Simulation summary

compound, space group, case, theory, remark, Fermi contact hyperfine coupling a_iso of ¹⁷O [MHz], ¹⁷O dipolar hyperfine coupling T (A∥ = a_iso + 2T) [MHz]
alpha-aluminum(III) oxide, R-3c, "complex of lanthanum at the aluminum position and interstitial oxygen, charge +2, spin 1, about C1 symmetry, nucleus: O with 1 O at 1.32 Å, 1 Al at 1.79 Å and 1 La at 2.52 Å, part of the defect, 3.96 Å from the atom with the most spin", r2SCAN on HSE06 geometries, in a test radical the isotropic part was over 25% off the all-electron value, -30.8, -41.8
HfO2, Pca21, "C on O's site next to Mg on Hf's site, charge +1, spin 1/2, on the O site with 3 Hf at a mean 2.10 Å, about C1 symmetry, nucleus: O with 1 C at 1.41 Å, 2 Hf at 2.16 to 2.32 Å and 1 Mg at 2.34 Å, 1.41 Å from the atom with the most spin", r2SCAN on HSE06 geometries, the electron may be partly the host's own; in a test radical the isotropic part was over 25% off the all-electron value, -21.3, -13.3